Computed values

PBEsol predicts that N at a vacancy of Pt near Pt on Al's site in Pt2Al3 (space group P-3m1) (replacing one 1a Al atom) (remark: not checked against measurements) has a formation energy relative to that of interstitial N next to a vacancy of Al, vacancy on the 1a Al site of -0.34 eV.